Computed values

Crystal	Space group	Case	Theory	Remark	Result
monoclinic KCuBi₂S₄	P2₁, No. 4	Ag substituting for K, sublattice concentration 1/4	HSE06	-	calculated width of the largest electronic gap close to E_F 1.510 eV; calculated energy gap between occupied and unoccupied states 1.510 eV
TaV2Co5	I4/mmm	-	PBEsol	-	K_0 260 GPa
tetragonal La₄Zn₂O(001) surface	I4/mmm, No. 139	d_slab = 14.6 Å	LDA	-	vacuum work function 2.33 eV
cubic HfZr₃CN₃	Pm3̄m, No. 221	neutral antisite N on the C sublattice, vs. pure elements, 32 atoms/cell	r2SCAN+rVV10	doubtful: it includes the strain energy of another functional's geometry	formation enthalpy -1.79 eV
hexagonal Zr₃MnAl₃Si₂(101̄0) surface	P6̄2m, No. 189	d_slab = 11.4 Å	r2SCAN	-	specific surface energy 1.66 J m-2
tetragonal Ba₂Sr₂Bi₂S	I4/mmm, No. 139	-	HSE06	-	conduction-band effective mass 0.25 mₑ
orthorhombic HfZr₂Co	Cmc2₁, No. 36	-	SevenNet-l3i5 (machine-learned potential)	-	K_0 105 GPa
Zr5TaZn4	P4/mmm	(110) surface, 9.4 Å film	HISS	-	calculated VBM–CBM gap 0.00 eV